crystal  system  method  softest optical mode frequency at q = 0 (negative if unstable) [cm^-1]
L12 Ag₃In  +1.6% equibiaxial strain in (111), other strain components zero  PET-OMAD-S (machine-learned potential)  83.19
cubic perovskite AlLaO₃  -  WC  157.3